Simulation summary

According to rev-vdW-DF2, Al(N(CH3)2)2(iPr-amd) adsorbed on Al-terminated NiAl(100) (iPr-amd: N,N'-diisopropylacetamidinate) has a minimum Al(ads)-Al(surf) bond distance of 2.59 Å, a nearest surface Al distance from adsorbate C of 2.19 Å, a nearest surface Al distance from adsorbate N of 2.00 Å, a C–C bond length in the adsorbate of 1.53 Å, a longest aluminum-nitrogen bond length in the adsorbate of 2.06 Å and a longest carbon-nitrogen bond length in the adsorbate of 1.55 Å.